DFT results

CdScHf2N2 (P63/mmc, no. 194), (10-10) facet | r2SCAN | γ_surf 1.61 J m-2
HfTa2C3 (P63mc, no. 186), copper dissolved at low concentration | r2SCAN | solution energy of Cu 3.41 eV | dissolution energy of copper at saturation 3.41 eV | lattice volume change per dissolved copper atom 8.9 Å^3 | solution enthalpy difference (at saturation minus from the element) 0.00 eV
Sc4GeS3 (Pnnm, no. 58) | r2SCAN | ΔH_f -1.82 eV per atom
RaTcO3 (P63/mmc, no. 194) | r2SCAN | mass density 8.53 g cm⁻³ | energy relative to competing phases -93 meV atom⁻¹ | energy of cohesion 5.57 eV per atom